Formula, Symmetry, Case, Theory, Remark, Defect formation energy [eV]
monoclinic In5Ga2AsSb6, No. 8, "Vac_Sb^× (site 1 of 6), 42-atom cell, from the pure elements", optB88-vdW, doubtful: it includes the strain energy of another functional's geometry, 1.3
monoclinic BiTe2, No. 12, "Vac_Te^× (site 1 of 4), 36-atom cell, Te-rich", MACE-MPA-0+D3(BJ) (machine-learned potential), -, 1.5
tetragonal TaPd5Al, No. 123, "Vac_Al^×, 28-atom cell, from the pure elements", MS1, doubtful: it includes the strain energy of another functional's geometry, 2.9
rhombohedral Ga2Al5As2Sb5, No. 160, "As_Ga^× (next to 4 Sb), 42-atom cell, from the pure elements", PBEsol, doubtful: it relaxed to a cell whose proportions differ from the given one's by over 8%, 1.4
monoclinic Sc2S3, No. 15, "O_i^×, 30-atom cell, Sc-rich", MACE-MPA-0 (machine-learned potential), -, -1.1
LaIr2GaGe, P4/nmm, "neutral Ga interstitial, 30-atom cell, from the pure elements", PET-OMAD-S (machine-learned potential), -, 1.9
LaCu4Al8, Immm, "neutral La-on-Al antisite (site 2 of 4), 26-atom cell, from the pure elements", PBEsol, -, 1.9
TiV2MoN4, P3m1, "neutral V vacancy (site 1 of 2), 32-atom cell, from the pure elements", HSE06, doubtful: it includes the strain energy of another functional's geometry, 5.0
hexagonal HfZrCGe, No. 187, "Vac_Ge^× (next to 6 Zr), 32-atom cell, from the pure elements", LDA, doubtful: it includes the strain energy of another functional's geometry, 2.6
tetragonal FrKAu4P2, No. 119, "Vac_Fr^×, 32-atom cell, from the pure elements", HSE06, doubtful: it includes the strain energy of another functional's geometry, 2.5
rhombohedral ordered Sn0.0625Ge0.875Si0.0625, No. 160, "Cu_i^×, 48-atom cell, from the pure elements", LDA, doubtful: it includes the strain energy of another functional's geometry, 1.5
hexagonal La10In3Sb3, No. 189, "Sb_i^×, 32-atom cell, from the pure elements", HSE06, doubtful: it includes the strain energy of another functional's geometry, -2.2
triclinic YNiZn11, No. 2, "Vac_Zn^× (next to 2 Ni and 8 Zn), 26-atom cell, from the pure elements", PET-OMat-S (machine-learned potential), -, 1.0
K2PdF4, P4/mmm, "neutral F vacancy, 28-atom cell, from the pure elements", LDA, doubtful: it includes the strain energy of another functional's geometry, 4.5
rhombohedral Pt3Ag5, No. 166, "Vac_Pt^×, 32-atom cell, Pt-rich", PET-MAD-S 1.6 (machine-learned potential), -, 1.4
tetragonal Hg7STe6, No. 119, "Hg_Te^× (site 3 of 3), 28-atom cell, from the pure elements", LDA, doubtful, 1.7
tetragonal Pd4AuIn3, No. 123, "Au_Pd^×, 32-atom cell, from the pure elements", PET-OMAD-S (machine-learned potential), -, 0.8
tetragonal HfPt6Cu, No. 123, "Pt_Cu^×, 32-atom cell, from the pure elements", PBEsol, -, 0.6
tetragonal ordered Mg0.5Zn0.5O, No. 122, "Vac_Mg^×, under +0.75% of biaxial strain in the (001) plane, 32-atom cell, from the pure elements", PBEsol, -, 8.2
tetragonal ordered LiMg0.5Cd0.5Bi, No. 115, "Li_i^×, 24-atom cell, from the pure elements", PBEsol, doubtful, -0.2
cubic ScHfRhZn, No. 216, "Vac_Rh^×, 32-atom cell, from the pure elements", r2SCAN+SOC, doubtful: it includes the strain energy of another functional's geometry, 3.0
monoclinic Ga3Al3P5As, No. 3, "Vac_P^× (site 2 of 3), 24-atom cell, from the pure elements", PBEsol, -, 3.5
tetragonal ordered Mg0.5Cd0.25Zn0.25O, No. 123, "Vac_O^× (next to 1 Cd, 3 Mg and 2 Zn), 32-atom cell, from the pure elements", r2SCAN, -, 4.8
Ba2Au3Si, Pmm2, "neutral O interstitial, 24-atom cell, from the pure elements", HSE06, doubtful: it includes the strain energy of another functional's geometry, -4.1
cubic Sr6Mg2N, No. 225, "Vac_Sr^×, 36-atom cell, from the pure elements", PBEsol, -, 1.0
rhombohedral CsNa2Bi, No. 166, "Vac_Bi^×, 32-atom cell, from the pure elements", PBEsol, -, 2.5
trigonal Ti5NbC2N4, No. 156, "Nb_Ti^× (site 4 of 5), 48-atom cell, from the pure elements", PBEsol, -, 1.4
Cd5Hg2Se7, P1, "neutral Hg vacancy (site 1 of 2), 28-atom cell, from the pure elements", r2SCAN+D3(BJ)-ATM, -, 2.6
trigonal CsAgSnCl6, No. 149, "Xe_i^×, 27-atom cell, from the pure elements", HSE06, -, 0.7
orthorhombic ordered Cd0.75Hg0.25Se, No. 26, "Hg_i^×, 32-atom cell, from the pure elements", PBEsol, -, 1.2
Ti2VMo5N4, Pmm2, "neutral Ti vacancy (site 2 of 2), 24-atom cell, from the pure elements", PET-OMat-S (machine-learned potential), -, 3.0
triclinic ordered In0.125Ga0.875P0.25As0.75, No. 1, "Vac_Ga^× (site 5 of 7), 32-atom cell, from the pure elements", HSE06, doubtful: it includes the strain energy of another functional's geometry, 4.7